Computed values

HSE06 at r²SCAN's lattice run on wurtzite aluminium nitride, S–C defect pair (S_N–C_N), Cs geometry, charge q = +1 finished: average distance between the defect C atom and 3 neighboring Al atoms = 1.934 Å